{"compound": "SrCu4S3", "space_group": "Cmcm", "system": "(0 1 0)-oriented surface, Sr termination above 2 S, from the bulk band edges", "method": "HSE06 hybrid DFT", "electron affinity χ [eV]": 2.83}
{"compound": "Ge3O4", "space_group": "Pbam", "system": "(1 1 0)-oriented surface, Ge termination above O, from the bulk band edges", "method": "r2SCAN meta-GGA", "electron affinity χ [eV]": 3.40}
{"compound": "Sr3(BO3)As", "space_group": "P6_3/mmc", "system": "(10-11)-oriented surface, a half-occupied layer of As termination above Sr, from the bulk band edges", "method": "HSE06 hybrid DFT", "electron affinity χ [eV]": 0.71}
{"compound": "Mn(SeO3)2", "space_group": "P2_1/c", "system": "(0 0 1)-oriented surface, O termination above Mn, from the bulk band edges", "method": "r²SCAN+U", "electron affinity χ [eV]": 5.99}
{"compound": "LaCuS2", "space_group": "P2_1/c", "system": "(1 1 -1)-oriented surface, S termination above Cu, from the bulk band edges", "method": "HSE06 hybrid DFT", "electron affinity χ [eV]": 3.27}
{"compound": "BaBiBS4", "space_group": "C2/m", "system": "(20-1) surface, ending in Ba over S, from the bulk band edges", "method": "r2SCAN meta-GGA", "electron affinity χ [eV]": 2.83}
{"compound": "Sr3CoIrO6", "space_group": "R-3c", "system": "(11-20) surface, ending in 2 Sr over 2 O, from the bulk band edges", "method": "HSE06 hybrid DFT", "electron affinity χ [eV]": 1.51}
{"compound": "Cu4Ga3AlSe8", "space_group": "P1", "system": "(1 0 -1)-oriented surface, Cu2GaAlSe4 termination above Cu2Ga2Se4, from the bulk band edges", "method": "r2SCAN meta-GGA", "electron affinity χ [eV]": 4.38}
{"compound": "Rb2Se5", "space_group": "P2_12_12_1", "system": "(1 0 0)-oriented surface, a half-occupied layer of Se termination above Rb, from the bulk band edges", "method": "r²SCAN+rVV10", "electron affinity χ [eV]": 3.51}
{"compound": "C12H22CaO14", "space_group": "C2", "system": "(0 0 1)-oriented surface, H termination above O, from the bulk band edges", "method": "r²SCAN+rVV10", "electron affinity χ [eV]": 0.86}
{"compound": "Ag3SbF12", "space_group": "P-1", "system": "(0 0 1)-oriented surface, F termination above F and F, from the bulk band edges", "method": "HSE06 hybrid DFT", "electron affinity χ [eV]": 8.11}
{"compound": "BaNi(SO4)2", "space_group": "C2/m", "system": "(1 1 0)-oriented surface, O termination above S, O and 2 O, from the bulk band edges", "method": "HSE06 hybrid DFT", "electron affinity χ [eV]": 4.15}